Calculated properties

We ran r2SCAN ΔSCF on r2SCAN+rVV10 geometries on a C atom (in C2H6N; bonded to 3 H and N; one of 2 alike) of the adsorbed product of the step SiH(NMe2)3 → SiH(NMe2)2* + NMe2* on pristine p(2×2)-reconstructed Ge(100) with buckled dimers (at a coverage of 0.78/nm²) (remark: its lab check passed, but had no case like this; the product may have lower forms) and found that its core-level C 1s binding energy (from the vacuum level of the adsorbate-free surface, calibrated to one measured line) is 290.06 eV. When a C atom (bonded to 2 H, C and S) of intact adsorbed EtSH on fluorinated wurtzite ZnO(10-10) with 11.9 F per nm² (at a coverage of 0.75/nm²) is calculated with HSE06 ΔSCF on r2SCAN+rVV10 geometries (remark: its lab check passed, but had no case like this; the surface is metastable, as it has a lower form; a bond of the surface opens), the core-level C 1s binding energy (from the vacuum level of the adsorbate-free surface, calibrated to one measured line) is 292.49 eV. We ran r2SCAN ΔSCF on r2SCAN+rVV10 geometries on a C atom (bonded to 3 H and C; one of 4 alike) of intact adsorbed Hf(NEtMe)4 on Si(100)-(2×1):H,OH with one of each on every dimer and all OH along the same edge of the row (at a coverage of 0.42/nm²) (remark: its lab check passed, but had no case like this; the surface is metastable, as it has a lower form; at best metastable, as a reacted form is lower) and found that its core-level C 1s binding energy (from the vacuum level of the adsorbate-free surface, calibrated to one measured line) is 289.47 eV. We ran r2SCAN ΔSCF on r2SCAN+rVV10 geometries on a C atom (bonded to 3 H and C) of intact adsorbed BuPO3H2 on a-Al2O3 (7.2 OH/nm²) (at a coverage of 0.45/nm²) (remark: its lab check passed, but had no case like this; one small patch, and a learned potential made the glass; the surface is metastable, as it has a lower form) and found that its core-level C 1s binding energy (from the vacuum level of the adsorbate-free surface, calibrated to one measured line) is 289.85 eV. We ran PBEsol ΔSCF on r2SCAN+rVV10 geometries on a C atom (in C6H17N3Zr; bonded to 3 H and N; one of 5 alike) of the adsorbed product of the step O-Zr(NMe2)3* + O → O-Zr(NMe2)2(NMeCH2)* + OH (earlier: Zr(NMe2)4 binds at O-H and loses NMe2 as HNMe2) on α-cristobalite SiO2(101) surface with 4.9 single silanol groups per nm² (at a coverage of 0.61/nm²) (remark: its lab check passed, but had no case like this; the product may have lower forms) and found that its core-level C 1s binding energy (from the vacuum level of the adsorbate-free surface, calibrated to one measured line) is 290.67 eV. We ran PBEsol ΔSCF on r2SCAN+rVV10 geometries on a C atom (bonded to O and Ni) of intact adsorbed Ni(CO)4 on bare Cu(111) slab (at a coverage of 1.14/nm²) (remark: its lab check passed, but had no case like this) and found that its core-level C 1s binding energy (from the Fermi level, calibrated to one measured line) is 286.64 eV. We ran PBEsol ΔSCF on r2SCAN+rVV10 geometries on a C atom (in C5HF6O2; bonded to O and 2 C; one of 2 alike) of reacted hexafluoroacetylacetone (enol) (split into C5HF6O2 (on Hf) and H (on O)) on fluorinated monoclinic HfO2(001) surface with 7.6 bridging F atoms per nm² (at a coverage of 0.95/nm²) (remark: its lab check passed, but had no case like this; one of several forms of this termination; the surface is metastable, as it has a lower form; other products may be lower; less sure, as electrons probably drifted into a level that the hole pulls down) and found that its core-level C 1s binding energy (from the vacuum level of the adsorbate-free surface, calibrated to one measured line) is 293.17 eV. We ran PBEsol ΔSCF on r2SCAN+rVV10 geometries on a C atom (in C2H6Al; bonded to 3 H and Al; one of 2 alike) of the adsorbed product of the step O-H* + AlMe3 → O-AlMe2* + CH4 on GaN(0001) surface with 3/4 of the topmost Ga atoms terminated by OH and the remaining 1/4 by H2O (at a coverage of 0.95/nm²) (remark: its lab check passed, but had no case like this; the slab has an unscreened polarization field; the surface is metastable, as it has a lower form; the slab's own field lowers the top's lines by roughly 0.2 eV against the substrate's; the product may have lower forms) and found that its core-level C 1s binding energy (from the vacuum level of the adsorbate-free surface, calibrated to one measured line) is 287.98 eV. When a C atom (in C2H6Al; bonded to 3 H and Al; C-Al 1.95 Å) of the adsorbed product of the step AlMe3 → AlMe2* + Me* on bare (110) face of GaAs (at a coverage of 0.74/nm²) is calculated with r2SCAN ΔSCF on r2SCAN+rVV10 geometries (remark: its lab check passed, but had no case like this; the product may have lower forms), the core-level C 1s binding energy (from the vacuum level of the adsorbate-free surface, calibrated to one measured line) is 288.31 eV. We ran RPBE ΔSCF on r2SCAN+rVV10 geometries on a C atom (bonded to H and 2 C, and to Ru of the surface; one of 4 alike) of intact adsorbed MgCp2 on bare (110) face of RuAl (at a coverage of 1.00/nm²) (remark: its lab check passed, but had no case like this; partly dissociated, with a bond stretched by over 18%; at best metastable, as a reacted form is lower) and found that its core-level C 1s binding energy (from the Fermi level, calibrated to one measured line) is 283.96 eV. When a C atom (in C2H5Zn; bonded to 3 H and C) of the adsorbed product of the step ZnEt2 → ZnEt* + Et* on bare (10-10) face of AlN (at a coverage of 1.08/nm²) is calculated with HSE06 ΔSCF on r2SCAN+rVV10 geometries (remark: its lab check passed, but had no case like this; the product may have lower forms), the core-level C 1s binding energy (from the vacuum level of the adsorbate-free surface, calibrated to one measured line) is 290.10 eV. We ran RPBE ΔSCF on r2SCAN+rVV10 geometries on a C atom (bonded to 3 H and C; one of 4 alike) of intact adsorbed Si(OEt)4 on Mo(110) slab with a p(2×1) array of O adatoms in threefold-coordinated hollows (½ monolayer) (at a coverage of 0.89/nm²) (remark: its lab check passed, but had no case like this; at best metastable, as a reacted form is lower; the hole is probably overscreened in this small cell) and found that its core-level C 1s binding energy (from the Fermi level, calibrated to one measured line) is 285.33 eV. When a C atom (in C3NiO3; bonded to O and Ni; one of 3 alike) of the adsorbed product of the step Ni(CO)4 → Ni(CO)3* + CO on β-Si3N4(0001) (6.0 NH2/nm², 6.0 NH/nm²) (at a coverage of 0.67/nm²) is calculated with r2SCAN ΔSCF on r2SCAN+rVV10 geometries (remark: its lab check passed, but had no case like this; the product may have lower forms; less sure, as electrons probably drifted into a level that the hole pulls down), the core-level C 1s binding energy (from the vacuum level of the adsorbate-free surface, calibrated to one measured line) is 291.18 eV. We ran r2SCAN ΔSCF on r2SCAN+rVV10 geometries on a C atom (bonded to O and 2 C, and to O of the surface) of intact adsorbed hexafluoroacetylacetone (enol) on bare Cu2O(111) (coverage 0.81 per nm²) (remark: its lab check passed, but had no case like this; another termination may be more stable; the surface is metastable, as it has a lower form; includes a rearrangement of the slab; at best metastable, as a reacted form is lower; less sure, as electrons probably drifted into a level that the hole pulls down) and found that its core-level C 1s binding energy (from the vacuum level of the adsorbate-free surface, calibrated to one measured line) is 293.37 eV. When a C atom (in C9H24HfN3; bonded to 2 H, N and C; one of 3 alike) of the adsorbed product of the step O-H* + Hf(NEtMe)4 → O-Hf(NEtMe)3* + HNEtMe on hydroxylated monoclinic ZrO2(-111), with 2.3 terminal OH, 2.3 bridging OH and 2.3 H2O per nm² (coverage 0.75 per nm²) is calculated with PBEsol ΔSCF on r2SCAN+rVV10 geometries (remark: its lab check passed, but had no case like this; the product may have lower forms), the core-level C 1s binding energy (from the vacuum level of the adsorbate-free surface, calibrated to one measured line) is 290.03 eV. We ran r2SCAN ΔSCF on r2SCAN+rVV10 geometries on a C atom (in CH3; bonded to 3 H, and to 3 W of the surface) of the adsorbed product of the step AlMe2(OiPr) → AlMe(OiPr)* + Me* on bare W(110) slab (at a coverage of 0.88/nm²) (remark: its lab check passed, but had no case like this; the product may have lower forms) and found that its core-level C 1s binding energy (from the Fermi level, calibrated to one measured line) is 284.48 eV. When a C atom (bonded to O and W; one of 6 alike) of intact adsorbed W(CO)6 on clean (101) face of TiO2 in the anatase structure (at a coverage of 0.86/nm²) is calculated with r2SCAN ΔSCF on r2SCAN+rVV10 geometries (remark: its lab check passed, but had no case like this), the core-level C 1s binding energy (from the vacuum level of the adsorbate-free surface, calibrated to one measured line) is 293.22 eV. We ran RPBE ΔSCF on r2SCAN+rVV10 geometries on a C atom (bonded to H and 2 C, and to Si of the surface) of intact adsorbed RuCp2 on clean C54-TiSi2(001) (at a coverage of 0.64/nm²) (remark: its lab check passed, but had no case like this; the thin slab distorts; the surface is metastable, as it has a lower form; partly dissociated, with a bond stretched by over 18%; a bond of the surface opens) and found that its core-level C 1s binding energy (from the Fermi level, calibrated to one measured line) is 284.20 eV. We ran RPBE ΔSCF on r2SCAN+rVV10 geometries on a C atom (bonded to 3 H and C; one of 2 alike) of intact adsorbed AlMe2(OiPr) on TiN(111) with NH adsorbed at 100% of the lattice positions that the next N atoms would occupy (at a coverage of 1.08/nm²) (remark: its lab check passed, but had no case like this; an idealized termination; the hole is probably overscreened in this small cell) and found that its core-level C 1s binding energy (from the Fermi level, calibrated to one measured line) is 285.53 eV. When a C atom (bonded to H, 2 C and Mg; one of 5 alike) of adsorbed MgCp2 (with a ligand detached from its metal) on bare (110) face of NiAl (at a coverage of 1.08/nm²) is calculated with PBEsol ΔSCF on r2SCAN+rVV10 geometries (remark: its lab check passed, but had no case like this; partly dissociated, with a bond stretched by over 18%), the core-level C 1s binding energy (from the Fermi level, calibrated to one measured line) is 284.28 eV. We ran PBEsol ΔSCF on r2SCAN+rVV10 geometries on a C atom (in C4H10AlO; bonded to H, O and 2 C) of reacted AlMe2(OiPr) (split into C4H10AlO (on Ge and Si) and CH3 (on Si)) on bare Si0.5Ge0.5(100), with buckled dimers (p(2×2)) (coverage 0.82 per nm²) (remark: its lab check passed, but had no case like this; one random arrangement of the alloy; other products may be lower; less sure, as electrons probably drifted into a level that the hole pulls down) and found that its core-level C 1s binding energy (from the vacuum level of the adsorbate-free surface, calibrated to one measured line) is 292.06 eV. We ran LAK ΔSCF on r2SCAN geometries on an added C atom (bonded to 1 Ta at 1.95 Å and 3 Hf at 2.19 to 2.37 Å; 2.2 Å into the monoclinic HfO2(001) from the electrode's outer plane) at C on O's site (2.2 Å into the monoclinic HfO2(001) from the electrode's outer plane) in a stack of monoclinic HfO2(001) between TaN(001) electrodes (remark: atoms' shifts narrowly missed their lab check; one small model of the interface; the stack has a lower, rebuilt form; the oxide's binding energies are probably too high) and found that its core-level C 1s binding energy (from the Fermi level, calibrated to one measured line) is 281.68 eV. We ran HSE06 ΔSCF on r2SCAN+rVV10 geometries on a C atom (in C2H5; bonded to 2 H and C, and to In of the surface) of the adsorbed product of the step ZnEt2 → ZnEt* + Et* on bare (110) face of InAs (at a coverage of 0.64/nm²) (remark: its lab check passed, but had no case like this; the product may have lower forms) and found that its core-level C 1s binding energy (from the vacuum level of the adsorbate-free surface, calibrated to one measured line) is 287.96 eV. When a C atom (in C4H10AlO; bonded to 3 H and C; one of 2 alike) of the adsorbed product of the step AlMe2(OiPr) → AlMe(OiPr)* + Me* on bare Al(111) slab (at a coverage of 0.91/nm²) is calculated with r2SCAN ΔSCF on r2SCAN+rVV10 geometries (remark: its lab check passed, but had no case like this; the product may have lower forms; the hole is probably overscreened in this small cell), the core-level C 1s binding energy (from the Fermi level, calibrated to one measured line) is 285.48 eV. When a C atom (bonded to H and 2 C, and to Ta of the surface; one of 2 alike) of intact adsorbed HfCp(NMe2)3 on bare Ta(110) slab (at a coverage of 0.81/nm²) is calculated with r2SCAN ΔSCF on r2SCAN+rVV10 geometries (remark: its lab check passed, but had no case like this; partly dissociated, with a bond stretched by over 18%), the core-level C 1s binding energy (from the Fermi level, calibrated to one measured line) is 284.64 eV. When a C atom (bonded to H and 2 C; one of 2 alike) of intact adsorbed RuCp2 on pristine (010) facet of Pnma NiSi (smallest lattice constant b) (at a coverage of 0.89/nm²) is calculated with r2SCAN ΔSCF on r2SCAN+rVV10 geometries (remark: its lab check passed, but had no case like this; the thin slab distorts; the surface is metastable, as it has a lower form; partly dissociated, with a bond stretched by over 18%), the core-level C 1s binding energy (from the Fermi level, calibrated to one measured line) is 284.21 eV. We ran PBEsol ΔSCF on r2SCAN+rVV10 geometries on a C atom (in C5HF6O2; bonded to 3 F and C; one of 2 alike) of reacted hexafluoroacetylacetone (enol) (split into C5HF6O2 (on Ta) and H (on Ta)) on bare θ-TaN(0001), ending in Ta (at a coverage of 1.12/nm²) (remark: its lab check passed, but had no case like this; the surface is metastable, as it has a lower form; other products may be lower) and found that its core-level C 1s binding energy (from the Fermi level, calibrated to one measured line) is 291.29 eV. We ran PBEsol ΔSCF on r2SCAN+rVV10 geometries on a C atom (bonded to H, 2 C and Ir; one of 5 alike) of intact adsorbed (1,3-cyclohexadiene)(methylcyclopentadienyl)iridium on bare Ir(111) slab (at a coverage of 0.98/nm²) (remark: its lab check passed, but had no case like this; partly dissociated, with a bond stretched by over 18%) and found that its core-level C 1s binding energy (from the Fermi level, calibrated to one measured line) is 284.04 eV. We ran PBEsol ΔSCF on r2SCAN+rVV10 geometries on a C atom (in C4H10Ga; bonded to 2 H, C and Ga; one of 2 alike) of the adsorbed product of the step O-H* + GaEt3 → O-GaEt2* + C2H6 on hydroxylated rutile SnO2(110) (OH_t 4.7 nm⁻², OH_br 4.7 nm⁻²) (at a coverage of 0.78/nm²) (remark: its lab check passed, but had no case like this; the product may have lower forms) and found that its core-level C 1s binding energy (from the vacuum level of the adsorbate-free surface, calibrated to one measured line) is 288.71 eV. When a surface C atom (bonded to 3 Si, and to C of the adsorbate; level with the adsorbate-free surface's top heavy atom) beside reacted acetic acid (split into C2H3O2 (on C and Si) and H (on C)) on bare 4H-polytype SiC(11-20) (at a coverage of 0.93/nm²) is calculated with PBEsol ΔSCF on r2SCAN+rVV10 geometries (remark: other products may be lower), the core-level C 1s binding energy (from the vacuum level of the adsorbate-free surface, calibrated to one measured line) is 289.26 eV and the core-level C 1s binding-energy shift (relative to the substrate's own line) is 1.16 eV. We ran HSE06 ΔSCF on r2SCAN+rVV10 geometries on a C atom (in C2H5Zn; bonded to 2 H, C and Zn) of the adsorbed product of the step O-H* + ZnEt2 → O-ZnEt* + C2H6 on hydroxylated bixbyite Y2O3(111), with 3.1 bridging OH per nm² (coverage 0.52 per nm²) (remark: its lab check passed, but had no case like this; the product may have lower forms) and found that its core-level C 1s binding energy (from the vacuum level of the adsorbate-free surface, calibrated to one measured line) is 288.04 eV.